Simulation summary

Crystal & Symmetry & Case & Functional & Result \\
\hline
Ti4SiC2 & #194 & double counting: fixed, bands: r2scan, kelvin: 600 & r²SCAN+DMFT at 600 K with a fixed double counting & magnetic-ion PDOS normalized to the total DOS at the poorer DMFT gap edge (0 when the gap is absent or determined by a wide band) 0.00 % \\
Sr3Mn2O7 & #139 & - & DFT (r2SCAN) & ΔEf -2.71 eV atom⁻¹ \\
Ag2HgGeSe4 & #1 & - & r²SCAN+rVV10 & compression modulus 39 GPa \\
K2Ni3F8 & C2/m & - & r²SCAN+U & compression modulus 52 GPa \\